Calculated properties

Pd-site Be in amorphous Pd80Si20, mean over sites; r²SCAN (remark: not checked against measurements; a learned potential made the glass; some hops differ from the host atom's; only 2 sites gave a value; sites were chosen for an easy hop of the host's atom); binding energy with an adjacent palladium vacancy, positive when binding is favorable: -0.13 eV